DFT results

Within transition-state theory on ωB97M-V//r2SCAN+rVV10, bis(acetylacetonato)dicarbonylruthenium adsorbed on a full inhibitor layer of acetic acid (bound by AcOH + OH* → C2H3O2* + H2O; 0.7 per nm²) on methylated amorphous SiO2 (a model of SiOCH), with 2.8 Si-CH3 and 1.4 OH per nm² (1.45 nm² cell, gas at 10 Pa) (remark: not checked against measurements; crowded by its periodic images; one patch of a glass that a learned potential made; the slab may have a lower form; with estimated vibrations) is found to have a log10 of the equilibrium site occupancy (fraction of sites) by the intact molecule at 250 °C, neglecting reactions of -5.7.
Within transition-state theory on r2SCAN+rVV10, (cyclopentadienyl)tris(dimethylamido)hafnium adsorbed on a full inhibitor layer of (dimethylamino)dimethyl(octyl)silane (bound by SiMe2(nOct)(NMe2) → SiC11H26N* + CH3*; 1.3 per nm²), less one molecule per cell, on clean tungsten (110) surface (at a gas pressure of 10 Pa, in a 1.48 nm² simulation cell) (remark: not checked against measurements; the inhibitors move aside, over an unknown barrier; with estimated vibrations) is found to have a log10 of the equilibrium site occupancy (fraction of sites) by the intact molecule at 250 °C, neglecting reactions of 0.0.
SiH3(NSi2H6) adsorbed on a full inhibitor layer of butanethiol (bound by BuSH → C4H9S* + ½ H2; 6.1 per nm²) on clean copper (111) surface (at a gas pressure of 10 Pa, in a 1.48 nm² simulation cell) was studied in transition-state theory on r2SCAN+rVV10 (remark: not checked against measurements; with estimated vibrations), where its log10 of the equilibrium site occupancy (fraction of sites) by the intact molecule at 250 °C, neglecting reactions equals -10.1.
Within transition-state theory on ωB97M-V//r2SCAN+rVV10, H2 adsorbed on amorphous MoO3 with 4.1 OH per nm² (a model of molybdenum's native oxide) on which MoF6 has reacted with a surface O-H* to give O-MoF5* and HF (at a gas pressure of 10 Pa, in a 1.46 nm² simulation cell) (remark: not checked against measurements; one patch of a glass that a learned potential made; the precursor's own reaction is doubtful) is found to have a log10 of the equilibrium site occupancy (fraction of sites) by the intact molecule at 250 °C, neglecting reactions of -7.3.
Within transition-state theory on rev-vdW-DF2//r2SCAN+rVV10, bis(ethylcyclopentadienyl)ruthenium adsorbed on a full inhibitor layer of 3-hexyne (bound by hexyne + H* → C6H11*; 3.1 per nm²) on TiN(111) terminated by a full O overlayer where the next N plane would sit, with one H per three O (at a gas pressure of 10 Pa, in a 1.62 nm² simulation cell) (remark: not checked against measurements; with estimated vibrations) is found to have a log10 of the equilibrium site occupancy (fraction of sites) by the intact molecule at 250 °C, neglecting reactions of -9.6.
HfCl4 adsorbed on monoclinic HfO2(001) (aminated, bridging NH2: 3.8 nm⁻², bridging OH: 3.8 nm⁻²) (at a gas pressure of 10 Pa, in a 1.06 nm² simulation cell) was studied in transition-state theory on ωB97M-V//r2SCAN+rVV10 (remark: not checked against measurements; the slab has a lower form), where its log10 of the equilibrium site occupancy (fraction of sites) by the intact molecule at 250 °C, neglecting reactions equals 0.0.
MoF6 adsorbed on a full inhibitor layer of 3-hexyne (bound by hexyne → C6H9* + ½ H2; 3.3 per nm²) on bare Mo(110) (1.54 nm² cell, gas at 10 Pa) was studied in transition-state theory on r2SCAN+rVV10 (remark: not checked against measurements; it binds more strongly between the inhibitors; the adsorbed precursor is ionized, so this holds only at about one per cell; with estimated vibrations), where its log10 of the equilibrium site occupancy (fraction of sites) by the intact molecule at 400 °C, neglecting reactions equals -1.1.
Tris(acetylacetonato)ruthenium adsorbed on a full inhibitor layer of bis(dimethylamino)dimethylsilane (bound by SiMe2(NMe2)2 → SiC6H17N2* + ½ H2; 1.9 per nm²) on clean ruthenium (0001) surface (at a gas pressure of 10 Pa, in a 1.57 nm² simulation cell) was studied in transition-state theory on rev-vdW-DF2//r2SCAN+rVV10 (remark: not checked against measurements; with estimated vibrations), where its log10 of the equilibrium site occupancy (fraction of sites) by the intact molecule at 250 °C, neglecting reactions equals -7.5.
Within transition-state theory on rev-vdW-DF2//r2SCAN+rVV10, tetrakis(dimethylamido)hafnium adsorbed on a full inhibitor layer of pinacolborane (bound by HBpin + H* → BC6H12O2* + H2; 1.7 per nm²), less one molecule per cell, on amorphous Si3N4 with surface densities of 4.3 NH2 and 4.3 NH per nm² (at a gas pressure of 10 Pa, in a 1.16 nm² simulation cell) (remark: not checked against measurements; crowded by its periodic images; one patch of a glass that a learned potential made; the slab has a lower form; with estimated vibrations) is found to have a log10 of the equilibrium site occupancy (fraction of sites) by the intact molecule at 250 °C, neglecting reactions of -11.8.
Bis(ethylcyclopentadienyl)ruthenium adsorbed on a full inhibitor layer of (dimethylamino)trimethylsilane (bound by SiMe3(NMe2) → SiC4H12N* + CH3*; 1.1 per nm²) on clean WC(0001) (W-terminated) (at a gas pressure of 10 Pa, in a 0.88 nm² simulation cell) was studied in transition-state theory on optB88-vdW//r2SCAN+rVV10 (remark: not checked against measurements; crowded by its periodic images; with estimated vibrations), where its log10 of the equilibrium site occupancy (fraction of sites) by the intact molecule at 250 °C, neglecting reactions equals -3.8.
(1-ethyl-1,4-cyclohexadiene)(ethylbenzene)ruthenium adsorbed on OH-terminated a-WO3 (4.1 OH/nm²) as a model for tungsten native oxide (at a gas pressure of 10 Pa, in a 1.46 nm² simulation cell) was studied in transition-state theory on HSE06-D3(BJ)//r2SCAN+rVV10 (remark: not checked against measurements; an electron probably moves on adsorption; crowded by its periodic images; its electronic state is in doubt; one patch of a glass that a learned potential made; the adsorbed molecule is an ion), where its log10 of the equilibrium site occupancy (fraction of sites) by the intact molecule at 250 °C, neglecting reactions equals -3.9.
Within transition-state theory on ωB97M-V//r2SCAN+rVV10, MoO2Cl2 adsorbed on GaN(0001) with three OH and one H2O per four surface Ga atoms (at a gas pressure of 10 Pa, in a 1.05 nm² simulation cell) (remark: not checked against measurements; includes a rearrangement of the surface; the polar slab has an unscreened field; the slab has a lower form) is found to have a log10 of the equilibrium site occupancy (fraction of sites) by the intact molecule at 250 °C, neglecting reactions of -1.9.
Within transition-state theory on r2SCAN+rVV10, H2 adsorbed on a full inhibitor layer of 3-hexyne (bound by hexyne → C6H9* + ½ H2; 3.4 per nm²) on clean cobalt (0001) surface (at a gas pressure of 10 Pa, in a 1.47 nm² simulation cell) (remark: this method missed its lab check on layers' densities and losses) is found to have a log10 of the equilibrium site occupancy (fraction of sites) by the intact molecule at 250 °C, neglecting reactions of -7.1.
Within transition-state theory on r2SCAN+rVV10, tricarbonyl(trimethylenemethane)ruthenium adsorbed on a full inhibitor layer of (dimethylamino)trimethylsilane (bound by SiMe3(NMe2) + H* → SiC3H9* + C2H7N; 3.4 per nm²), less one molecule per cell, on (2×1)-reconstructed Si(100) with each dimer capped by one OH and one H (OH groups all on the same side of the row) (at a gas pressure of 10 Pa, in a 1.18 nm² simulation cell) (remark: not checked against measurements; with estimated vibrations) is found to have a log10 of the equilibrium site occupancy (fraction of sites) by the intact molecule at 250 °C, neglecting reactions of -7.2.
WCl5 adsorbed on a full inhibitor layer of bis(dimethylamino)dimethylsilane (bound by SiMe2(NMe2)2 + H* → SiC4H12N* + C2H7N; 1.8 per nm²) on a-Al2O3 slab with 7.2 surface OH per nm² (at a gas pressure of 10 Pa, in a 1.11 nm² simulation cell) was studied in transition-state theory on optB88-vdW//r2SCAN+rVV10 (remark: not checked against measurements; it binds more strongly between the inhibitors; one patch of a glass that a learned potential made; rates may be too high at low temperature; the slab has a lower form; with estimated vibrations), where its log10 of the equilibrium site occupancy (fraction of sites) by the intact molecule at 400 °C, neglecting reactions equals -6.9.